Computed values

oxygen outdiffusion at the ruthenium (10-11) surface, 1.5 O nm⁻², initial state: lowest-energy site 2.15–4.3 Å deep, final state: lowest-energy site ≤ 2.15 Å deep
functional: rev-vdW-DF2 + harmonic transition-state theory
remark: this method missed its lab check
log₁₀ rate constant (s⁻¹) at 200 °C: -1.0
log₁₀ rate constant (s⁻¹) at 300 °C: 1.5
log₁₀ rate constant (s⁻¹) at 400 °C: 3.2